Relaxed structures from a DFT study of an adatom of Mg on free-standing monolayer 2H-MoTe2

They can include metastable forms and reference structures, such as a clean host or a free molecule. Learned potentials proposed many of the starting structures, and made any amorphous part.

A slab (MgMo36Te72), relaxed in HSE06:
109
Lattice="21.0747 0 0 -10.5374 18.2512 0 0 0 20" pbc="T T F"
Te -0.006 2.024 6.729
Te 3.513 2.026 6.706
Te 7.025 2.026 6.703
Te 10.537 2.026 6.703
Te 14.05 2.026 6.706
Te 17.568 2.025 6.729
Te -1.756 5.059 6.723
Te 1.755 5.071 6.706
Te 5.268 5.069 6.703
Te 8.781 5.069 6.7
Te 12.295 5.069 6.703
Te 15.808 5.071 6.707
Te -3.511 8.108 6.711
Te -0.001 8.108 6.711
Te 3.511 8.113 6.703
Te 7.025 8.112 6.7
Te 10.539 8.112 6.7
Te 14.052 8.113 6.704
Te -5.267 11.154 6.707
Te -1.756 11.152 6.709
Te 1.755 11.154 6.707
Te 5.267 11.154 6.703
Te 8.782 11.155 6.703
Te 12.296 11.154 6.704
Te -7.027 14.199 6.711
Te -3.513 14.196 6.709
Te 0.001 14.196 6.709
Te 3.515 14.199 6.711
Te 7.023 14.196 6.707
Te 10.54 14.196 6.707
Te -8.791 17.243 6.724
Te -5.273 17.238 6.711
Te -1.756 17.236 6.707
Te 1.76 17.238 6.711
Te 5.279 17.243 6.723
Te 8.781 17.244 6.729
Mo -0.002 0.001 8.525
Mo 3.512 0.003 8.501
Mo 7.026 0 8.494
Mo 10.537 0 8.493
Mo 14.051 0.003 8.501
Mo 17.564 0.001 8.524
Mo -1.756 3.04 8.524
Mo 1.766 3.048 8.492
Mo 5.271 3.041 8.491
Mo 8.781 3.042 8.489
Mo 12.291 3.041 8.491
Mo 15.797 3.047 8.492
Mo 0.003 6.082 8.501
Mo 3.513 6.086 8.491
Mo 7.026 6.084 8.487
Mo 10.537 6.084 8.487
Mo 14.049 6.086 8.491
Mo 17.56 6.082 8.501
Mo -5.269 9.126 8.494
Mo -1.756 9.125 8.497
Mo 1.757 9.126 8.493
Mo 5.269 9.126 8.489
Mo 8.782 9.125 8.487
Mo 12.294 9.125 8.49
Mo -7.025 12.167 8.494
Mo -3.512 12.167 8.496
Mo 0 12.168 8.495
Mo 3.513 12.167 8.493
Mo 7.024 12.165 8.491
Mo 10.539 12.166 8.491
Mo -5.269 15.21 8.498
Mo -1.756 15.21 8.495
Mo 1.757 15.21 8.497
Mo 5.271 15.208 8.501
Mo 8.782 15.199 8.493
Mo 12.291 15.208 8.502
Te 0.017 2.038 10.3
Te 3.52 2.034 10.285
Te 7.027 2.03 10.279
Te 10.535 2.03 10.279
Te 14.043 2.033 10.284
Te 17.546 2.038 10.3
Te -1.756 5.08 10.298
Te 1.765 5.074 10.284
Te 5.272 5.072 10.276
Te 8.781 5.071 10.275
Te 12.291 5.071 10.276
Te 15.798 5.073 10.284
Te -3.514 8.114 10.284
Te 0.003 8.114 10.284
Te 3.515 8.113 10.279
Te 7.026 8.111 10.275
Te 10.536 8.111 10.275
Te 14.047 8.113 10.279
Te 8.781 11.15 10.276
Te -5.269 11.153 10.282
Te -1.756 11.154 10.283
Te 1.757 11.153 10.281
Te 5.269 11.151 10.279
Te 12.293 11.151 10.279
Te -7.024 14.192 10.284
Te -3.512 14.195 10.283
Te 0 14.195 10.283
Te 3.512 14.192 10.283
Te 7.026 14.186 10.284
Te 10.536 14.186 10.285
Te -8.772 17.232 10.298
Te -5.266 17.239 10.284
Te -1.756 17.238 10.281
Te 1.754 17.238 10.283
Te 5.26 17.232 10.297
Te 8.781 17.218 10.3
Mg 19.325 1.015 13.3

A slab (MgMo36Te72, net moment 2 μB), relaxed in HSE06:
109
Lattice="21.0747 0 0 -10.5374 18.2512 0 0 0 20" pbc="T T F"
Te 3.505 2.041 7.23
Te 7.019 2.029 7.219
Te 10.541 2.029 7.201
Te 14.063 2.025 7.222
Te 17.577 2.031 7.224
Te 0.006 2.108 7.186
Te -1.764 5.082 7.23
Te 1.764 5.089 7.223
Te 5.27 5.073 7.205
Te 8.783 5.068 7.205
Te 12.296 5.067 7.203
Te 15.807 5.07 7.205
Te -3.513 8.118 7.203
Te -0.003 8.117 7.205
Te 3.507 8.118 7.203
Te 7.021 8.106 7.204
Te 10.537 8.109 7.201
Te 14.052 8.107 7.205
Te -5.263 11.148 7.2
Te 5.252 11.139 7.197
Te 8.766 11.145 7.218
Te 12.298 11.148 7.219
Te -1.757 11.157 7.205
Te 1.749 11.156 7.203
Te -7.009 14.177 7.194
Te -3.519 14.202 7.22
Te -0.002 14.199 7.2
Te 3.515 14.199 7.223
Te 6.993 14.159 7.178
Te 10.543 14.167 7.22
Te -5.276 17.244 7.213
Te -1.754 17.241 7.206
Te 1.759 17.239 7.204
Te 5.285 17.237 7.211
Te -8.8 17.23 7.296
Te 8.83 17.213 7.32
Mo 3.554 0.029 9.02
Mo 10.542 0.005 8.992
Mo 17.524 0.028 9.019
Mo 0.032 0.202 9.039
Mo 8.789 3.041 8.993
Mo 12.291 3.041 8.993
Mo -1.754 3.056 9.023
Mo 1.756 3.075 9.023
Mo 5.266 3.06 9.006
Mo 15.822 3.056 9.006
Mo 0.002 6.103 9.005
Mo 3.527 6.103 8.999
Mo 7.024 6.08 8.992
Mo 10.54 6.083 8.99
Mo 14.053 6.077 8.992
Mo 17.545 6.102 8.999
Mo -5.265 9.127 8.992
Mo -1.756 9.129 8.994
Mo 1.749 9.13 8.993
Mo 5.26 9.123 8.991
Mo 8.777 9.11 8.992
Mo 12.296 9.111 8.992
Mo 10.531 12.142 9.004
Mo -6.998 12.163 8.999
Mo -3.514 12.16 8.994
Mo -0.002 12.175 8.991
Mo 3.507 12.153 8.993
Mo 6.982 12.152 8.998
Mo 8.718 15.052 9.017
Mo 12.334 15.102 9.021
Mo -5.284 15.216 9.005
Mo -1.748 15.214 8.994
Mo 1.743 15.215 8.993
Mo 5.289 15.21 9.004
Mo -3.509 18.244 8.999
Mo 3.517 18.233 8.999
Te -8.762 17.207 10.737
Te 8.793 17.19 10.703
Te 7.033 2.031 10.779
Te 10.541 2.029 10.783
Te 14.05 2.026 10.775
Te 17.554 2.042 10.808
Te 3.527 2.053 10.804
Te -1.773 5.11 10.787
Te 1.774 5.118 10.793
Te 5.278 5.084 10.791
Te 8.786 5.07 10.777
Te 12.293 5.069 10.778
Te 15.799 5.081 10.792
Te -3.515 8.126 10.786
Te -0.003 8.129 10.79
Te 3.51 8.126 10.785
Te 7.021 8.107 10.778
Te 10.537 8.106 10.78
Te 14.052 8.107 10.778
Te -5.258 11.142 10.788
Te 5.247 11.134 10.791
Te 8.761 11.134 10.777
Te 12.303 11.136 10.776
Te -1.755 11.158 10.78
Te 1.748 11.157 10.781
Te 6.975 14.14 10.835
Te 10.541 14.14 10.809
Te -6.989 14.156 10.822
Te -3.509 14.196 10.774
Te -0.002 14.197 10.785
Te 3.506 14.194 10.77
Te -5.248 17.238 10.801
Te -1.746 17.239 10.782
Te 1.752 17.237 10.784
Te 5.259 17.231 10.802
Te 0.005 2.163 10.876
Mg 10.506 18.149 12.822

A slab (MgMo36Te72, charge -1, net moment 1 μB), relaxed in r2SCAN+rVV10:
109
Lattice="21.2375 0 0 -10.6187 18.3922 0 0 0 20" pbc="T T F"
Te 7.078 2.039 7.039
Te 10.625 2.039 7.044
Te 0.009 2.093 7.013
Te 3.532 2.052 7.049
Te 1.771 5.126 7.039
Te 5.309 5.11 7.037
Te 8.852 5.105 7.039
Te 12.394 5.103 7.043
Te -3.54 8.167 7.043
Te -0.005 8.178 7.038
Te 3.531 8.176 7.035
Te 7.076 8.171 7.036
Te 10.619 8.175 7.04
Te 14.16 8.169 7.044
Te -5.306 11.234 7.045
Te -1.77 11.236 7.042
Te 1.762 11.237 7.037
Te 5.293 11.226 7.04
Te 8.836 11.24 7.049
Te 12.388 11.241 7.045
Te -7.066 14.296 7.032
Te -3.534 14.301 7.042
Te 0.003 14.304 7.043
Te 7.035 14.267 7.009
Te -5.312 17.366 7.047
Te -1.765 17.367 7.043
Te 14.171 2.034 7.061
Te 17.714 2.013 7.084
Te -1.771 5.104 7.061
Te 15.933 5.092 7.055
Te 3.539 14.303 7.059
Te 10.614 14.31 7.071
Te 8.881 17.349 7.145
Te -8.852 17.371 7.063
Te 1.785 17.371 7.054
Te 5.341 17.367 7.086
Mo 3.55 0.01 8.839
Mo 1.76 3.098 8.84
Mo 5.313 3.071 8.832
Mo 8.849 3.06 8.832
Mo 12.389 3.064 8.841
Mo 0.006 6.146 8.838
Mo 3.541 6.141 8.831
Mo 7.079 6.13 8.829
Mo 10.622 6.129 8.832
Mo 14.159 6.126 8.839
Mo 17.694 6.133 8.846
Mo -5.305 9.19 8.837
Mo -1.772 9.193 8.836
Mo 1.762 9.198 8.833
Mo 5.3 9.184 8.831
Mo 8.842 9.188 8.832
Mo 12.391 9.192 8.834
Mo 3.525 12.244 8.838
Mo 10.615 12.243 8.839
Mo -7.069 12.263 8.837
Mo -3.534 12.257 8.836
Mo 0 12.259 8.836
Mo 7.045 12.252 8.841
Mo -8.799 15.305 8.848
Mo -5.305 15.31 8.837
Mo -1.765 15.322 8.836
Mo 1.763 15.326 8.845
Mo -3.535 18.39 8.833
Mo 0.003 18.389 8.839
Mo 14.161 0 8.855
Mo 17.692 0.002 8.906
Mo 0.069 0.141 8.853
Mo -1.736 3.063 8.853
Mo 15.928 3.058 8.856
Mo 8.746 15.194 8.854
Mo 5.324 15.292 8.853
Te 7.078 2.042 10.625
Te 10.616 2.042 10.63
Te 3.541 2.056 10.624
Te -1.763 5.123 10.632
Te 1.779 5.132 10.634
Te 5.311 5.112 10.623
Te 8.849 5.107 10.622
Te 12.386 5.109 10.631
Te 15.926 5.112 10.64
Te -3.539 8.176 10.636
Te -0.002 8.182 10.633
Te 3.533 8.175 10.628
Te 7.076 8.168 10.625
Te 10.617 8.174 10.624
Te 14.157 8.173 10.629
Te -5.305 11.234 10.628
Te -1.77 11.237 10.63
Te 1.76 11.233 10.634
Te 5.291 11.216 10.632
Te 8.837 11.23 10.625
Te 12.39 11.237 10.628
Te -7.058 14.291 10.649
Te -3.534 14.3 10.63
Te -0.004 14.299 10.635
Te 3.527 14.287 10.632
Te 10.625 14.292 10.623
Te 8.923 17.325 10.601
Te -8.831 17.371 10.63
Te -5.307 17.367 10.625
Te -1.771 17.368 10.628
Te 1.763 17.366 10.64
Te 14.148 2.047 10.651
Te 0.03 2.105 10.696
Te 17.716 2.064 10.674
Te 7.034 14.244 10.7
Te 5.297 17.34 10.671
Mg 7.186 18.321 12.991

A slab (MgMo36Te72, charge -1, net moment 1 μB), relaxed in r2SCAN+rVV10:
109
Lattice="21.2375 0 0 -10.6187 18.3922 0 0 0 20" pbc="T T F"
Te 3.529 2.037 7.044
Te 7.074 2.041 7.029
Te 10.62 2.041 7.025
Te 14.165 2.053 7.034
Te 17.688 2.094 6.999
Te -1.769 5.108 7.044
Te 1.765 5.095 7.039
Te 5.305 5.105 7.028
Te 8.846 5.107 7.026
Te 12.389 5.111 7.023
Te 15.926 5.127 7.025
Te -3.536 8.18 7.023
Te 0 8.17 7.029
Te 3.537 8.171 7.029
Te 7.078 8.176 7.026
Te 10.621 8.173 7.023
Te 14.165 8.178 7.022
Te -5.302 11.239 7.023
Te -1.771 11.238 7.028
Te 1.766 11.236 7.029
Te 5.309 11.243 7.031
Te 8.861 11.24 7.034
Te 12.404 11.228 7.025
Te -7.079 14.305 7.044
Te -3.543 14.306 7.029
Te -0.005 14.303 7.029
Te 3.527 14.298 7.018
Te 10.659 14.27 6.998
Te -5.323 17.373 7.038
Te -1.774 17.369 7.029
Te 1.772 17.367 7.032
Te 5.313 17.372 7.049
Te -0.015 2.017 7.069
Te 7.083 14.308 7.051
Te -8.88 17.37 7.069
Te 8.819 17.353 7.126
Mo 3.538 0.003 8.839
Mo 7.076 -0.001 8.824
Mo 10.615 -0.001 8.819
Mo 14.148 0.012 8.824
Mo 17.633 0.138 8.837
Mo 1.772 3.062 8.839
Mo 5.31 3.065 8.826
Mo 8.848 3.062 8.818
Mo 12.385 3.072 8.818
Mo 15.936 3.098 8.825
Mo 19.434 3.067 8.837
Mo -3.546 6.148 8.823
Mo 0.004 6.135 8.83
Mo 3.538 6.128 8.824
Mo 7.076 6.131 8.818
Mo 10.619 6.131 8.816
Mo 14.155 6.142 8.818
Mo -5.303 9.2 8.819
Mo -1.77 9.195 8.822
Mo 1.766 9.193 8.822
Mo 5.307 9.193 8.819
Mo 8.854 9.19 8.818
Mo 12.397 9.187 8.818
Mo -7.066 12.247 8.823
Mo 7.084 12.245 8.824
Mo -3.54 12.261 8.822
Mo -0.006 12.258 8.821
Mo 3.527 12.265 8.822
Mo 10.651 12.252 8.825
Mo 8.941 15.202 8.837
Mo -5.303 15.328 8.83
Mo -1.775 15.324 8.822
Mo 1.766 15.313 8.822
Mo 5.264 15.303 8.832
Mo 12.375 15.296 8.837
Mo 0.006 0.003 8.89
Te 3.549 2.049 10.635
Te 7.082 2.044 10.616
Te 10.62 2.043 10.611
Te 14.157 2.057 10.61
Te -1.777 5.126 10.617
Te 1.772 5.115 10.624
Te 5.312 5.111 10.616
Te 8.848 5.108 10.608
Te 12.387 5.113 10.61
Te 15.919 5.133 10.618
Te -3.539 8.183 10.619
Te -0.001 8.178 10.62
Te 3.54 8.175 10.614
Te 7.08 8.175 10.611
Te 10.622 8.17 10.611
Te 14.164 8.177 10.614
Te -5.301 11.235 10.619
Te -1.771 11.239 10.615
Te 1.765 11.236 10.614
Te 5.307 11.239 10.611
Te 8.86 11.232 10.611
Te 12.405 11.219 10.618
Te -7.067 14.29 10.617
Te -3.536 14.302 10.62
Te -0.006 14.302 10.615
Te 3.519 14.293 10.633
Te 7.072 14.292 10.611
Te 8.778 17.329 10.588
Te -5.303 17.369 10.625
Te -1.769 17.37 10.614
Te 1.768 17.368 10.611
Te 5.293 17.371 10.613
Te -0.017 2.068 10.656
Te 17.669 2.105 10.678
Te 10.66 14.249 10.678
Te -8.836 17.343 10.655
Mg 10.51 18.327 13.002

A slab (MgMo36Te72, charge -1, net moment 1 μB), relaxed in r2SCAN+rVV10:
109
Lattice="21.2375 0 0 -10.6187 18.3922 0 0 0 20" pbc="T T F"
Te 0.002 2.035 6.976
Te 3.54 2.043 6.966
Te 7.08 2.043 6.958
Te 10.62 2.044 6.959
Te 14.16 2.044 6.966
Te 17.699 2.036 6.972
Te -1.768 5.103 6.97
Te 1.771 5.108 6.962
Te 5.31 5.109 6.961
Te 8.85 5.109 6.959
Te 12.391 5.11 6.959
Te 15.931 5.109 6.963
Te -3.538 8.174 6.964
Te 0.003 8.175 6.965
Te 3.542 8.176 6.964
Te 7.081 8.175 6.963
Te 10.621 8.175 6.965
Te 14.16 8.176 6.964
Te -5.312 11.243 6.97
Te -1.768 11.241 6.966
Te 1.777 11.243 6.967
Te 5.319 11.244 6.975
Te 8.851 11.239 6.977
Te 12.383 11.244 6.975
Te -7.085 14.31 6.976
Te -3.539 14.305 6.962
Te 0.003 14.306 6.964
Te 3.55 14.311 6.977
Te 7.096 14.313 7.003
Te 10.606 14.314 7.006
Te -8.846 17.371 6.974
Te -5.308 17.371 6.966
Te -1.768 17.37 6.961
Te 1.772 17.371 6.962
Te 5.31 17.371 6.975
Te 8.849 17.355 7.008
Mo 0.02 -0.002 8.774
Mo 3.545 0.003 8.761
Mo 7.083 0.003 8.752
Mo 10.62 0.001 8.752
Mo 14.152 0.002 8.76
Mo 17.68 0.004 8.773
Mo 1.774 3.07 8.759
Mo 5.314 3.065 8.752
Mo 8.849 3.065 8.75
Mo 12.388 3.068 8.752
Mo 15.929 3.069 8.758
Mo 19.467 3.059 8.765
Mo -3.54 6.132 8.756
Mo 0.005 6.13 8.757
Mo 3.54 6.13 8.754
Mo 7.081 6.13 8.752
Mo 10.621 6.128 8.752
Mo 14.159 6.13 8.754
Mo -5.307 9.195 8.757
Mo -1.769 9.196 8.756
Mo 1.773 9.198 8.756
Mo 5.312 9.192 8.758
Mo 8.849 9.188 8.76
Mo 12.391 9.193 8.759
Mo 7.089 12.249 8.773
Mo 10.612 12.248 8.774
Mo -7.081 12.264 8.765
Mo -3.537 12.265 8.757
Mo 0.004 12.262 8.756
Mo 3.544 12.262 8.765
Mo -8.839 15.344 8.774
Mo -5.302 15.327 8.759
Mo -1.77 15.326 8.754
Mo 1.768 15.331 8.758
Mo 5.308 15.342 8.774
Mo 8.848 15.325 8.822
Te 3.547 2.049 10.548
Te 7.083 2.045 10.545
Te 10.618 2.045 10.543
Te 14.153 2.049 10.547
Te -1.768 5.111 10.548
Te 1.774 5.112 10.55
Te 5.312 5.108 10.544
Te 8.85 5.107 10.543
Te 12.389 5.108 10.546
Te 15.928 5.113 10.548
Te -3.537 8.174 10.549
Te 0.002 8.175 10.547
Te 3.54 8.172 10.548
Te 7.08 8.166 10.55
Te 10.622 8.166 10.549
Te 14.162 8.171 10.548
Te -5.305 11.239 10.549
Te -1.767 11.24 10.547
Te -0.001 14.306 10.548
Te -5.3 17.374 10.548
Te -1.768 17.372 10.544
Te 0.008 2.053 10.557
Te 17.691 2.054 10.56
Te 1.77 11.239 10.551
Te 5.307 11.229 10.556
Te 8.85 11.216 10.571
Te 12.395 11.229 10.558
Te -7.066 14.307 10.557
Te -3.534 14.305 10.55
Te 3.53 14.307 10.555
Te 7.056 14.29 10.585
Te 10.646 14.291 10.581
Te -8.827 17.382 10.574
Te 1.764 17.374 10.551
Te 5.291 17.383 10.572
Te 8.849 17.401 10.579
Mg 8.853 15.331 13.042

A slab (MgMo36Te72, charge -1, net moment 3 μB), relaxed in r2SCAN+rVV10:
109
Lattice="21.2375 0 0 -10.6187 18.3922 0 0 0 20" pbc="T T F"
Te -0.008 2.107 7.242
Te 7.038 14.233 7.228
Te 3.516 2.049 7.285
Te 7.073 2.038 7.266
Te 10.633 2.037 7.28
Te 14.185 2.041 7.298
Te 17.713 2.108 7.263
Te -1.764 5.132 7.295
Te 1.77 5.127 7.266
Te 5.306 5.104 7.264
Te 8.85 5.099 7.266
Te 12.394 5.102 7.269
Te 15.926 5.12 7.285
Te -3.538 8.181 7.264
Te -0.005 8.188 7.259
Te 3.53 8.17 7.263
Te 7.075 8.162 7.26
Te 10.621 8.166 7.268
Te 14.162 8.177 7.263
Te -5.303 11.238 7.266
Te -1.771 11.243 7.263
Te 1.757 11.232 7.256
Te 5.289 11.215 7.278
Te 8.843 11.225 7.283
Te 12.396 11.231 7.266
Te -7.065 14.293 7.258
Te -3.536 14.307 7.265
Te 0.009 14.309 7.279
Te 3.528 14.28 7.266
Te 10.632 14.278 7.274
Te -8.879 17.362 7.307
Te -5.32 17.368 7.27
Te -1.765 17.371 7.267
Te 1.796 17.372 7.277
Te 5.375 17.343 7.378
Te 8.847 17.327 7.424
Mo 3.543 0.001 9.067
Mo 14.142 0.009 9.092
Mo 0.057 0.174 9.091
Mo 17.696 0.196 9.126
Mo -1.752 3.094 9.094
Mo 1.742 3.105 9.075
Mo 5.307 3.067 9.06
Mo 8.847 3.056 9.059
Mo 12.401 3.07 9.074
Mo 15.944 3.094 9.094
Mo 3.539 6.134 9.059
Mo 7.077 6.123 9.056
Mo 10.622 6.12 9.059
Mo 14.149 6.145 9.066
Mo -3.545 6.157 9.074
Mo 0.017 6.167 9.066
Mo -5.303 9.196 9.06
Mo -1.771 9.202 9.06
Mo 1.758 9.199 9.058
Mo 5.3 9.168 9.059
Mo 8.842 9.171 9.059
Mo 12.398 9.188 9.058
Mo 3.501 12.241 9.066
Mo 7.051 12.233 9.073
Mo 10.637 12.231 9.067
Mo -7.064 12.256 9.061
Mo -3.534 12.263 9.058
Mo 0 12.252 9.06
Mo 8.774 15.08 9.09
Mo 5.308 15.177 9.09
Mo -8.81 15.272 9.075
Mo -5.306 15.316 9.061
Mo -1.77 15.329 9.06
Mo 1.785 15.328 9.072
Mo -3.539 18.388 9.059
Mo 0.008 18.38 9.067
Te 8.904 17.291 10.746
Te 3.531 2.051 10.849
Te 8.847 5.101 10.849
Te 10.621 8.166 10.848
Te 8.848 11.212 10.848
Te -0.002 14.302 10.849
Te 5.318 17.31 10.808
Te -8.846 17.359 10.847
Te 7.074 2.038 10.851
Te 10.618 2.039 10.853
Te 0.016 2.12 10.936
Te 14.16 2.054 10.878
Te 1.778 5.14 10.866
Te 5.309 5.106 10.852
Te 12.385 5.114 10.862
Te -1.753 5.165 10.86
Te 15.914 5.154 10.869
Te -3.538 8.195 10.865
Te -0.002 8.197 10.863
Te 3.53 8.171 10.853
Te 7.075 8.159 10.855
Te 14.16 8.185 10.858
Te -5.3 11.239 10.853
Te -1.772 11.244 10.855
Te 1.751 11.226 10.865
Te 5.283 11.202 10.852
Te 12.402 11.224 10.857
Te 7.037 14.204 10.946
Te -7.052 14.285 10.873
Te -3.535 14.305 10.854
Te 3.507 14.257 10.885
Te 10.651 14.251 10.88
Te -5.311 17.367 10.853
Te -1.773 17.369 10.855
Te 1.763 17.365 10.876
Te 17.713 2.186 10.956
Mg 7.19 18.275 12.772

A slab (MgMo36Te72, charge -1, net moment 3 μB), relaxed in HSE06:
109
Lattice="21.0747 0 0 -10.5374 18.2512 0 0 0 20" pbc="T T F"
Te -0.009 2.107 7.224
Te 17.577 2.113 7.237
Te 7.02 8.1 7.25
Te 1.74 11.148 7.246
Te 6.971 14.112 7.208
Te -7 14.182 7.238
Te 3.488 2.038 7.278
Te 7.019 2.025 7.26
Te 10.553 2.025 7.273
Te 14.078 2.03 7.289
Te -1.751 5.104 7.285
Te 1.757 5.095 7.256
Te 5.266 5.069 7.255
Te 8.783 5.062 7.257
Te 12.298 5.068 7.258
Te 15.802 5.09 7.275
Te -3.511 8.125 7.254
Te -0.006 8.131 7.25
Te 3.501 8.109 7.253
Te 10.54 8.107 7.261
Te 14.055 8.118 7.253
Te 5.243 11.127 7.27
Te 8.777 11.139 7.272
Te 12.305 11.148 7.254
Te -5.261 11.155 7.258
Te -1.757 11.162 7.254
Te -3.506 14.202 7.257
Te 0.01 14.203 7.272
Te 3.495 14.17 7.254
Te 10.553 14.169 7.272
Te -8.81 17.233 7.305
Te -5.276 17.238 7.26
Te -1.75 17.241 7.258
Te 1.78 17.242 7.263
Te 5.334 17.211 7.372
Te 8.777 17.196 7.417
Mo 5.265 3.05 9.045
Mo 8.78 3.037 9.044
Mo 3.512 6.09 9.044
Mo 7.024 6.078 9.041
Mo 10.541 6.074 9.043
Mo 14.038 6.102 9.05
Mo -5.262 9.128 9.044
Mo -1.759 9.138 9.044
Mo 1.744 9.133 9.042
Mo 5.257 9.095 9.042
Mo 8.771 9.102 9.042
Mo 12.307 9.123 9.042
Mo 3.467 12.149 9.05
Mo 10.559 12.128 9.05
Mo -7.009 12.167 9.045
Mo -3.505 12.173 9.043
Mo -0.001 12.16 9.044
Mo -5.263 15.203 9.046
Mo -1.756 15.218 9.045
Mo -3.51 18.247 9.044
Mo 3.525 0.004 9.051
Mo 14.025 0.012 9.073
Mo 0.052 0.201 9.073
Mo 17.559 0.229 9.098
Mo -1.743 3.081 9.076
Mo 1.727 3.091 9.059
Mo 12.309 3.054 9.058
Mo 15.825 3.079 9.076
Mo -3.52 6.119 9.057
Mo 0.018 6.126 9.05
Mo 6.997 12.132 9.055
Mo 5.262 15.049 9.072
Mo 8.68 14.954 9.072
Mo -8.715 15.147 9.058
Mo 1.772 15.219 9.056
Mo 0.01 18.238 9.051
Te 8.824 17.166 10.708
Te 3.502 2.039 10.824
Te 7.019 2.026 10.828
Te 10.539 2.027 10.828
Te -1.741 5.133 10.836
Te 1.765 5.107 10.845
Te 5.269 5.071 10.83
Te 8.78 5.065 10.827
Te 12.29 5.08 10.841
Te 15.791 5.121 10.844
Te -3.511 8.138 10.843
Te -0.003 8.14 10.84
Te 3.501 8.11 10.831
Te 7.02 8.097 10.832
Te 10.54 8.107 10.822
Te 14.052 8.126 10.836
Te 1.735 11.142 10.844
Te 5.238 11.114 10.827
Te 8.781 11.126 10.825
Te 12.31 11.141 10.835
Te -5.259 11.155 10.829
Te -1.759 11.163 10.833
Te 10.571 14.145 10.848
Te -3.506 14.199 10.831
Te 0 14.197 10.825
Te -8.781 17.23 10.816
Te -5.268 17.236 10.833
Te -1.758 17.239 10.835
Te 5.288 17.183 10.768
Te 14.055 2.042 10.85
Te 0.012 2.119 10.917
Te 17.577 2.178 10.938
Te 3.476 14.15 10.865
Te 6.969 14.084 10.929
Te -6.989 14.175 10.861
Te 1.751 17.236 10.856
Mg 7.145 18.102 12.792

A slab (MgMo36Te72, charge -2), relaxed in r2SCAN+rVV10:
109
Lattice="21.2375 0 0 -10.6187 18.3922 0 0 0 20" pbc="T T F"
Te 0.002 2.033 6.942
Te 3.54 2.032 6.933
Te 7.081 2.032 6.929
Te 10.621 2.033 6.933
Te 14.159 2.033 6.942
Te -1.768 5.09 6.943
Te 1.771 5.097 6.934
Te 5.311 5.098 6.927
Te 8.851 5.098 6.927
Te 12.39 5.098 6.933
Te 15.93 5.089 6.944
Te -3.538 8.158 6.936
Te 0.001 8.162 6.931
Te 3.541 8.164 6.928
Te 7.081 8.163 6.928
Te 10.621 8.164 6.928
Te 14.161 8.162 6.932
Te -5.308 11.229 6.932
Te -1.768 11.229 6.932
Te 1.772 11.23 6.932
Te 5.312 11.229 6.933
Te 8.85 11.229 6.933
Te 12.389 11.23 6.932
Te -7.083 14.297 6.937
Te -3.538 14.295 6.933
Te 0.007 14.297 6.936
Te 3.549 14.298 6.943
Te 7.081 14.293 6.942
Te 10.612 14.298 6.944
Te -8.855 17.364 6.945
Te -5.31 17.359 6.932
Te -1.767 17.359 6.932
Te 1.779 17.364 6.943
Te 17.7 2.018 6.972
Te 5.324 17.366 6.972
Te 8.838 17.366 6.972
Mo 0.007 0.005 8.739
Mo 14.153 0.004 8.739
Mo -1.751 3.053 8.739
Mo 1.776 3.056 8.726
Mo 5.313 3.055 8.718
Mo 8.849 3.056 8.718
Mo 12.386 3.057 8.726
Mo 15.913 3.052 8.739
Mo 0.004 6.122 8.724
Mo 3.543 6.121 8.718
Mo 7.081 6.119 8.716
Mo 10.618 6.121 8.718
Mo 14.157 6.122 8.724
Mo 17.7 6.117 8.729
Mo -1.768 9.185 8.721
Mo 1.772 9.184 8.719
Mo 5.311 9.183 8.718
Mo 8.851 9.183 8.718
Mo 12.389 9.185 8.719
Mo 15.93 9.185 8.721
Mo 3.541 12.247 8.724
Mo 7.081 12.246 8.726
Mo 10.621 12.247 8.724
Mo -3.538 12.25 8.72
Mo 0.002 12.251 8.721
Mo 14.159 12.251 8.721
Mo -5.309 15.316 8.721
Mo -1.768 15.316 8.721
Mo 1.775 15.317 8.729
Mo 5.322 15.302 8.739
Mo 8.84 15.302 8.739
Mo 12.386 15.317 8.73
Mo -7.074 18.383 8.724
Mo -3.538 18.381 8.719
Mo -0.001 18.382 8.724
Mo 7.081 18.381 8.782
Te 0.02 2.043 10.536
Te 3.549 2.035 10.512
Te 7.081 2.033 10.507
Te 10.613 2.035 10.511
Te 14.141 2.043 10.535
Te 17.7 2.06 10.54
Te -1.762 5.107 10.52
Te 1.778 5.103 10.511
Te 5.313 5.099 10.506
Te 8.849 5.099 10.506
Te 12.384 5.103 10.511
Te 15.923 5.107 10.519
Te -3.538 8.166 10.512
Te 0.003 8.166 10.511
Te 3.542 8.163 10.508
Te 7.081 8.161 10.506
Te 10.62 8.163 10.508
Te 14.158 8.167 10.511
Te -5.307 11.229 10.51
Te -1.768 11.229 10.509
Te 1.77 11.226 10.51
Te 5.31 11.221 10.511
Te 8.852 11.221 10.512
Te 12.392 11.226 10.51
Te -7.076 14.293 10.512
Te -3.538 14.294 10.509
Te 0 14.293 10.512
Te 3.537 14.284 10.519
Te 7.081 14.272 10.536
Te 10.624 14.284 10.52
Te 5.288 17.346 10.54
Te 8.875 17.345 10.541
Te -8.837 17.361 10.519
Te -5.304 17.359 10.511
Te -1.771 17.359 10.511
Te 1.761 17.36 10.52
Mg 17.685 0.001 13.073
